First-principles data

M-TaGdO4
functional: r2SCAN, with HSE06's ε∞
highest zone-centre phonon wavenumber with the longitudinal-optical (LO) correction: 827 cm⁻¹

MnHfO3 (R3c)
functional: r2SCAN+U, with HSE06's ε∞
highest zone-centre phonon wavenumber with the longitudinal-optical (LO) correction: 759 cm⁻¹